Simulation summary

r²SCAN+U predicts that FeVMoO₇ (P-1, no. 2) has a net magnetization of 0.0 μ_B/atom.

DFT-r2SCAN predicts that NbPd₂Zn (P4/mmm, no. 123) has a net magnetization of 0.0 μ_B/atom.

DFT-r2SCAN gives U2Pt3Al (C2/m) a net magnetization of 0.0 μ_B/atom.

r²SCAN+rVV10 predicts that Sc3SbTe2 (Immm) has a net magnetization of 0.0 μ_B/atom.

DFT-PBEsol predicts that SrCu₂Ga (R-3m, no. 166) has a net magnetization of 0.0 μ_B/atom.

DFT-r2SCAN predicts that PbMgCdO₄ (Imma, no. 74) has a net magnetization of 0.0 μ_B/atom.

DFT-HSE06 gives Sb2TeO6 (C2/c) a net magnetization of 0.0 μ_B/atom.

rev-vdW-DF2 predicts that BiAsTeSe₂ (R3m, no. 160) has a net magnetization of 0.0 μ_B/atom.

DFT-r2SCAN gives Hf₃Ga₃C₅ (P6₃/mmc, no. 194) a net magnetization of 0.0 μ_B/atom.

DFT-r2SCAN gives Cu₄SbP₁₀ (R3m, no. 160) a net magnetization of 0.0 μ_B/atom.

DFT-r2SCAN gives Ce₄Si₃S₁₂ (R3c, no. 161) (remark: the magnetic order is undecided) a net magnetization of 0.2 μ_B/atom.

DFT-r2SCAN predicts that LuNi₄B (P6/mmm, no. 191) has a net magnetization of 0.0 μ_B/atom.

DFT-r2SCAN predicts that clinohedrite (CaZnSiO₄·H₂O) has a net magnetization of 0.0 μ_B/atom.

r²SCAN+rVV10 predicts that HgSnSbAs (Cc) has a net magnetization of 0.0 μ_B/atom.

r²SCANh gives Bi₇Ga₁₆TaS₃₂ (I4, no. 79) (remark: the magnetic order is undecided) a net magnetization of 0.0 μ_B/atom.

optB86b-vdW predicts that 1T-ZrTe₂ (P-3m1, no. 164) has a net magnetization of 0.0 μ_B/atom.